First-principles data

## monoclinic Hg3SSe2 (010) (space group Cc), 12.8 Å slab
HSE06 results
theoretical band-gap energy: 1.0 eV

## tetragonal Cu3PSe4 (space group I-42m), Ge replacing P, 1 out of 4
PET-MAD-S 1.6+D3(BJ) (machine-learned potential) results
ΔE_sub: -0.8 eV